Computed values

## (0001) surface of β-Si3N4 bearing 6.0 NH2 and 6.0 NH per square nanometer, band of the antisymmetric N-H stretch of weakly hydrogen-bonded NH2 bonded to Si (2 modes per cell) at the reacting site after the step Ru(dmbd)(CO)3 → Ru(dmbd)(CO)2* + CO (dmbd = 2,3-dimethylbutadiene), 1.5 nm² cell
DFT-PBEsol results
remark: not checked against measurements; the product may have lower forms
IR intensity per cell from the dynamic dipole normal to the surface: 31 km/mol

## Ru(0001) covered by a quarter monolayer of hcp-hollow O in a (2×2) structure, band of the scissor of CH2 bonded to C and two Ru (mixed with the antisymmetric deformation of CH3 bonded to C; one mode per cell) at the reacting site after the step ZnEt2 → ZnEt* + Et*, 1.0 nm² cell
r²SCAN+rVV10 results
remark: not checked against measurements; the product may have lower forms
IR intensity per cell from the dynamic dipole normal to the surface: 2.5 km/mol

## hydroxylated wz-ZnO(0001) with 5.6 OH per nm² in bridging positions, band of the O-H stretch of OH bonded to three Zn (3 modes per cell) at the reacting site before the step O-H* + HfCl4 → O-HfCl3* + HCl, 1.1 nm² cell
DFT-PBEsol results
remark: not checked against measurements; the slab has an unscreened polarization field; rough, from few k-points
IR intensity per cell summed over both in-plane directions: 1.4 km/mol

## clean (2 × 1) Si(001) surface, band of the symmetric C-H stretch of CH3 bonded to Ge (one mode per cell) at the reacting site after the step GeH3CH3(g) → GeH2CH3* + H* (at the two atoms of one dimer (bare Si and bare Si)), 2.4 nm² cell
DFT-PBEsol results
remark: not checked against measurements; the product may have lower forms
IR intensity per cell from the dynamic dipole normal to the surface: 0.0 km/mol

## α-quartz SiO2(10-10) (7.6 vicinal silanols nm⁻²), band of the bend of OH bonded to Si (the lower in wavenumber of 2 such; one mode per cell) at the reacting site after the step O-H* + HfCl4 → O-HfCl3* + HCl, 1.3 nm² cell
r²SCAN+rVV10 results
remark: not checked against measurements; the product may have lower forms
IR intensity per cell from the dynamic dipole normal to the surface: 5.0 km/mol

## AlN(10-10), with one NH2 on each top Al and one H on each top N, band of the Al-N stretch of NH2 bonded to Al and Mo (mixed with the wag of NH2 bonded to Al; 2 modes per cell) at the reacting site after the step N-H* + MoO2Cl2 → N-MoO2Cl* + HCl, 0.9 nm² cell
DFT-PBEsol results
remark: not checked against measurements; the product may have lower forms; less sure, as it couples to atoms that were held; rough, from few k-points
IR intensity per cell summed over both in-plane directions: 140 km/mol

## adsorbate-free W(110), band of the bend of CH bonded to two C and Ru (mixed with the C-C stretch of CH bonded to two C and Ru; the 4th highest in wavenumber of 6 such; 2 modes per cell) at the reacting site after the step RuCp2 → Ru(C5H5)* + C5H5*, 1.1 nm² cell
r²SCAN+rVV10 results
remark: not checked against measurements; the product may have lower forms
IR intensity per cell from the dynamic dipole normal to the surface: 0.1 km/mol

## bare Mo(110), band of the umbrella of CH3 bonded to N (2 modes per cell) at the reacting site before the step NMe2* → MeN=CH2* + H* (earlier: NMe2 is adsorbed alone), 1.1 nm² cell
rev-vdW-DF2 results
remark: not checked against measurements
IR intensity per cell from the dynamic dipole normal to the surface: 1.0 km/mol

## amorphous InGaZnO4 with 6.9 OH/nm², band of the bend of OH bonded to Hf and In (the higher in wavenumber of 2 such; one mode per cell) at the reacting site before the step O-H* + O-HfCl3* → (O)2HfCl2* + HCl (earlier: HfCl4 binds at O-H and loses Cl as HCl), 1.2 nm² cell
r²SCAN+rVV10 results
remark: not checked against measurements; one small patch, and a learned potential made the glass
IR intensity per cell from the dynamic dipole normal to the surface: 15 km/mol

## bare InP(110), band of the antisymmetric Mo-O stretch of O bonded to In and Mo (one mode per cell) at the reacting site after the step MoO2Cl2 → MoO2Cl* + Cl*, 1.5 nm² cell
r²SCAN+rVV10 results
remark: not checked against measurements; the product may have lower forms
IR intensity per cell from the dynamic dipole normal to the surface: 0.0 km/mol

## bare Al(111), band of the rock of CH3 bonded to N (mixed with the antisymmetric N-C stretch of CH3 bonded to N; the 3rd highest in wavenumber of 3 such; 7 modes per cell) at the reacting site after the step Hf(NMe2)4 → Hf(NMe2)3* + NMe2*, 1.1 nm² cell
rev-vdW-DF2 results
remark: not checked against measurements; the product may have lower forms
IR intensity per cell from the dynamic dipole normal to the surface: 1.0 km/mol

## Si0.5Ge0.5(100), with OH on each dimer's Si and H on its Ge, on alternate sides of the row, band of the umbrella of CH3 bonded to N (6 modes per cell) at the reacting site after the step O-H* + Hf(NMe2)4 → O-Hf(NMe2)3* + HNMe2, 1.2 nm² cell
rev-vdW-DF2 results
remark: not checked against measurements; one random arrangement of the alloy; the product may have lower forms
IR intensity per cell from the dynamic dipole normal to the surface: 3.1 km/mol

## bare monoclinic HfO2(-111), band of the Mo-O stretch of O bonded to Mo (one mode per cell) at the reacting site after the step MoF6 → MoF5* + F*, 1.3 nm² cell
rev-vdW-DF2 results
remark: not checked against measurements; other bonds also changed, which the equation doesn't show; the product may have lower forms
IR intensity per cell from the dynamic dipole normal to the surface: 6.2 km/mol

## adsorbate-free Ta(110), band of the bend of CH bonded to two C and Ru (the 5th highest in wavenumber of 6 such; 2 modes per cell) at the reacting site after the step RuCp2 → Ru(C5H5)* + C5H5*, 1.2 nm² cell
r²SCAN+rVV10 results
remark: not checked against measurements; the product may have lower forms
IR intensity per cell from the dynamic dipole normal to the surface: 0.9 km/mol

## GaN(10-10), with one F on each top Ga and one H on each top N, band of the antisymmetric Ga-N stretch of NH bonded to three Ga (11 modes per cell), 1.0 nm² cell
rev-vdW-DF2 results
remark: not checked against measurements; less sure, as it couples to atoms that were held
IR intensity per cell from the dynamic dipole normal to the surface: 3.4 km/mol

## hydroxylated α-Al2O3(0001) with a bridging OH density of 15.3 nm⁻², band of the antisymmetric deformation of CH3 bonded to Si (6 modes per cell) at the reacting site before the step O-SiMe3* + TiCl4 → O-TiCl3* + SiMe3Cl (earlier: SiMe3(NMe2) binds at O-H and loses NMe2 as HNMe2), 1.4 nm² cell
r²SCAN+rVV10 results
remark: not checked against measurements
IR intensity per cell from the dynamic dipole normal to the surface: 9.4 km/mol